We ran r²SCAN on RbNi2S3 in R-3m and found that its net moment is 0.00 μB/atom.
When Eu2BeZnSi2 in Pmmn is calculated with r²SCAN, the bulk modulus is 63 GPa.
When KLi3Zr2Br12 in C2 is calculated with HSE06, the calculated band gap is 3.91 eV.
When V2MnBC2 in Cmcm (no spin) is calculated with PBE, the energy of formation is -0.48 eV/atom.
We ran PBE on Cs2HfSe3 in Cmcm and found that its volume is 38.5 Å³/atom.
We ran HSE06 on NaGeCl3 in Pnma and found that its calculated band gap is 4.71 eV.
We ran r2SCAN+U+rVV10 on FeTl2Cl5 in P4/mmm, no. 123 and found that its net moment is 0.00 μB/atom.
When Li9Ge2 in C2/m is calculated with PBEsol, the energy of formation is -0.27 eV/atom.
We ran r²SCAN on Ti3La2Tl2O10 in I4/mmm, no. 139 and found that its net moment is 0.00 μB/atom.
We ran r2SCAN+U+rVV10 on MgMo(OH)6 in P1 and found that its volume is 7.8 Å³/atom.
We ran r²SCAN on LaTlOSe in P-3m1, no. 164 and found that its density is 7.08 g/cm³, its energy above competing phases is 11 meV/atom and its cohesive energy is 5.13 eV/atom.
When CaCr2Se4 in Fd-3m is calculated with r²SCAN, the density is 4.49 g/cm³ and the cohesive energy is 3.87 eV/atom.
When Pd3As5Br21 in P-1, no. 2 is calculated with r2SCAN+rVV10, the energy of formation is -0.43 eV/atom.
When NiLi3F5 in P1, no. 1 is calculated with r2SCAN+U, the energy of formation is -2.86 eV/atom.
We ran r²SCAN on Li3Co5O8 in R-3m and found that its energy of formation is -1.56 eV/atom.
We ran r²SCAN on CsGaSe2 in C2/c and found that its energy of formation is -1.16 eV/atom.
We ran HSE06 on NbTaCu6Se8 in F-43m, no. 216 and found that its volume is 23.8 Å³/atom.
When SnZnNaK in Pmmn, no. 59 is calculated with r2SCAN+rVV10, the density is 3.37 g/cm³, the energy above competing phases is 50 meV/atom and the cohesive energy is 1.99 eV/atom.
When Al2EuGe2 in P-3m1, no. 164 is calculated with r²SCAN, the shear modulus is 43 GPa and the Young's modulus is 106 GPa.
We ran r2SCAN+rVV10 on NaMo2O4 in P-1 and found that its volume is 11.9 Å³/atom.
We ran r²SCAN on PrRbO2 in R-3m, no. 166 and found that its density is 5.56 g/cm³ and its energy above competing phases is -106 meV/atom.
When CrCoRbF6 in C2/m, no. 12 is calculated with r2SCAN+U, the volume is 15.2 Å³/atom.
When MnCuAg2O4 in P2/m, no. 10 is calculated with r2SCAN+U, the energy of formation is -1.02 eV/atom.
We ran HSE06 on CsTaTeO6 in Imma and found that its calculated band gap is 4.06 eV.
When marcasite-type ruthenium dinitride is calculated with PBE, the volume is 9.1 Å³/atom.
When Ca5B3O9F in Cm, no. 8 is calculated with DD-r2SCANH, the excess of the least direct gap over the band gap by DD-r2SCANH is 0.00 eV.
We ran r²SCAN on CuLaGe in P63/mmc, no. 194 and found that its density is 6.91 g/cm³, its cohesive energy is 4.65 eV/atom and its states at Fermi level is 0.19 per eV per atom.
When HgCs2F4 in I4/mmm, no. 139 is calculated with r²SCAN, the density is 5.75 g/cm³, the energy above competing phases is -20 meV/atom and the cohesive energy is 3.17 eV/atom.
We ran r2SCAN+U on V2BaF6 in P63/mmc, no. 194 and found that its energy of formation is -3.32 eV/atom.
When Bi2PbO4Br2 in Ccce, no. 68 is calculated with r2SCAN+rVV10, the volume is 18.2 Å³/atom.
When thallium hexachlorostannate in Fm-3m, no. 225 is calculated with r2SCAN+rVV10, the energy of formation is -1.31 eV/atom.
We ran RPBE on Cu2YSi2 in I4/mmm, no. 139 (compare: elements) and found that its volume in RPBE is 16.24 Å³ per atom and its formation energy in RPBE is -0.577 eV per atom.